DFT-LDA run on Sc-doped polar orthorhombic ZrO2 (Pca2₁) with Sc on 6.25% of cation sites and charge-compensating vacancies on 1.56% of O sites, ε_biax = -2%, (001) film, one Zr30Sc2O63 SQS, monodomain, axes: 1 long, 3 along P (P = 0 in fluorite) (remark: not checked against measurements; functionals disagree widely) finished: piezoelectric stress constant e33 = -0.95 C/m²
DFT-LDA run on polar orthorhombic (Pca21) Hf0.5Zr0.5O2 with Ba on 3.12% of the cation sites and compensating vacancies on 1.56% of the O sites, (001) film at -1% biaxial strain, one quasi-random Zr16Hf15BaO63 cell, single domain, axis 1 the long one and 3 along the polarization as counted from fluorite (remark: not checked against measurements) finished: piezoelectric stress constant e33 = -1.44 C/m², piezoelectric stress constant e31 = -0.88 C/m², piezoelectric stress constant e32 = -1.72 C/m², piezoelectric stress constant e15 = -0.07 C/m², piezoelectric stress constant e24 = 0.73 C/m²
r2SCAN meta-GGA run on Li/Sc co-substituted wurtzite ZnO with cation-site fractions of 4.17% Li and 4.17% Sc, zero external stress, random alloy modelled by one Zn44Li2Sc2O48 SQS, no domain walls (remark: not checked against measurements) finished: piezoelectric stress constant e33 = 1.33 C/m², piezoelectric stress constant e31 = -0.63 C/m², piezoelectric stress constant e15 = -0.47 C/m², effective thin-film piezoelectric coefficient e31,f = -1.34 C/m²
r2SCAN+rVV10 run on Sc-substituted wurtzite GaN (25% of all cation sites) with substitution limited to every second c-plane cation layer, no external stress, supercell composition Ga36Sc12N48, one polar domain (remark: not checked against measurements) finished: piezoelectric stress constant e33 = 1.19 C/m², piezoelectric stress constant e31 = -0.44 C/m², piezoelectric stress constant e15 = -0.31 C/m², effective thin-film piezoelectric coefficient e31,f = -0.91 C/m²
r2SCAN meta-GGA run on Cd-doped polar orthorhombic Hf0.5Zr0.5O2 (Pca2₁) with Cd on 9.38% of cation sites and charge-compensating vacancies on 4.69% of O sites, fully relaxed (zero stress), one Zr15Hf14Cd3O61 SQS realization, single ferroelectric domain, Voigt axes 1 ∥ long lattice vector and 3 ∥ P counted from fluorite (remark: not checked against measurements; the polar phase is strongly distorted; a more distorted form of the stress-free polar phase is lower; functionals disagree widely) finished: piezoelectric stress constant e33 = -0.74 C/m²
HSE06 hybrid DFT run on Be/Si co-substituted wurtzite AlN with cation-site fractions of 4.17% Be and 4.17% Si, zero external stress, random alloy modelled by one Al44Be2Si2N48 SQS, no domain walls (remark: not checked against measurements) finished: piezoelectric stress constant e33 = 1.49 C/m², piezoelectric stress constant e31 = -0.57 C/m², piezoelectric stress constant e15 = -0.29 C/m², effective thin-film piezoelectric coefficient e31,f = -0.99 C/m²
r2SCAN meta-GGA run on wurtzite BeO, stress-free, single domain (remark: not checked against measurements) finished: piezoelectric stress constant e33 = 0.23 C/m², piezoelectric stress constant e31 = -0.15 C/m², piezoelectric stress constant e15 = -0.03 C/m², effective thin-film piezoelectric coefficient e31,f = -0.19 C/m²
HSE06 hybrid DFT run on Cr-doped polar orthorhombic Hf0.5Zr0.5O2 (Pca2₁) with Cr on 18.8% of cation sites and charge-compensating vacancies on 4.69% of O sites, fully relaxed (zero stress), one Hf13Zr13Cr6O61 SQS realization, single ferroelectric domain, Voigt axes 1 ∥ long lattice vector and 3 ∥ P counted from fluorite (remark: not checked against measurements) finished: piezoelectric stress constant e33 = -2.05 C/m², piezoelectric stress constant e31 = -1.53 C/m², piezoelectric stress constant e32 = -0.94 C/m², piezoelectric stress constant e15 = -0.22 C/m², piezoelectric stress constant e24 = 0.33 C/m²
HSE06 hybrid DFT run on Ca/Sn co-substituted wurtzite GaN with cation-site fractions of 12.5% Ca and 12.5% Sn, zero external stress, random alloy modelled by one Ga36Ca6Sn6N48 SQS, no domain walls (remark: not checked against measurements) finished: piezoelectric stress constant e33 = 1.01 C/m², piezoelectric stress constant e31 = -0.44 C/m², piezoelectric stress constant e15 = -0.30 C/m², effective thin-film piezoelectric coefficient e31,f = -0.79 C/m²
r2SCAN+rVV10 run on Be-doped polar orthorhombic HfO2 (Pca2₁) with Be on 3.12% of cation sites and charge-compensating vacancies on 1.56% of O sites, ε_biax = 0%, (001) film, one Hf31BeO63 SQS, monodomain, axes: 1 long, 3 along P (P = 0 in fluorite) (remark: not checked against measurements) finished: piezoelectric stress constant e33 = -1.64 C/m², piezoelectric stress constant e31 = -1.52 C/m², piezoelectric stress constant e32 = -1.48 C/m², piezoelectric stress constant e15 = -0.16 C/m², piezoelectric stress constant e24 = 0.57 C/m²
DFT-LDA run on polar orthorhombic Hf0.5Zr0.5O2 (space group 29) with a cation-site Ti fraction of 6.25%, ε_biax = +1%, (001) film, one Hf15Zr15Ti2O64 SQS, monodomain, axes: 1 long, 3 along P (P = 0 in fluorite) (remark: not checked against measurements) finished: piezoelectric stress constant e33 = -2.16 C/m², piezoelectric stress constant e31 = -2.44 C/m², piezoelectric stress constant e32 = -1.99 C/m², piezoelectric stress constant e15 = -0.48 C/m², piezoelectric stress constant e24 = 0.66 C/m²
GGA-PBEsol run on Y-substituted wurtzite Al0.75Sc0.25N (16.7% cation-site substitution), film orientation (0001), 0% biaxial strain, single quasi-random Al28Sc12Y8N48 supercell, mono-domain (remark: not checked against measurements) finished: piezoelectric stress constant e33 = 2.73 C/m², piezoelectric stress constant e31 = -0.79 C/m², piezoelectric stress constant e15 = -0.30 C/m², effective thin-film piezoelectric coefficient e31,f = -2.81 C/m²
HSE06 hybrid DFT run on lanthanum- and gallium-doped Pca2_1 ZrO2 with the two dopants on 6.25% and 6.25% of the cation sites respectively and 3.12% of the O sites vacant for charge compensation, fully relaxed (zero stress), one Zr28La2Ga2O62 SQS realization, single ferroelectric domain, Voigt axes 1 ∥ long lattice vector and 3 ∥ P counted from fluorite (remark: not checked against measurements; the polar phase is strongly distorted) finished: piezoelectric stress constant e33 = -0.86 C/m², piezoelectric stress constant e31 = -0.42 C/m², piezoelectric stress constant e32 = -1.71 C/m², piezoelectric stress constant e15 = -0.11 C/m², piezoelectric stress constant e24 = 0.82 C/m²
r2SCAN meta-GGA run on Zn/Hf co-substituted wurtzite AlN with cation-site fractions of 16.7% Zn and 16.7% Hf, film orientation (0001), -2% biaxial strain, single quasi-random Al32Zn8Hf8N48 supercell, mono-domain (remark: not checked against measurements) finished: piezoelectric stress constant e33 = 1.54 C/m², piezoelectric stress constant e31 = -0.72 C/m², piezoelectric stress constant e15 = -0.43 C/m², effective thin-film piezoelectric coefficient e31,f = -1.34 C/m²
DFT-LDA run on Hf0.5Zr0.5O2, polar orthorhombic Pca21 structure, O sublattice 1.56% vacant with no charge compensation, ε_biax = 0%, (001) film, one Hf16Zr16O63 SQS, monodomain, axes: 1 long, 3 along P (P = 0 in fluorite) (remark: not checked against measurements) finished: piezoelectric stress constant e33 = -1.80 C/m², piezoelectric stress constant e31 = -1.17 C/m², piezoelectric stress constant e32 = -1.51 C/m², piezoelectric stress constant e15 = -0.15 C/m², piezoelectric stress constant e24 = 0.74 C/m²
GGA-PBEsol run on Y-substituted wurtzite AlN (33.3% cation-site substitution), film orientation (0001), +2% biaxial strain, single quasi-random Al32Y16N48 supercell, mono-domain (remark: not checked against measurements) finished: piezoelectric stress constant e33 = 2.57 C/m², piezoelectric stress constant e31 = -0.71 C/m², piezoelectric stress constant e15 = -0.27 C/m², effective thin-film piezoelectric coefficient e31,f = -2.24 C/m²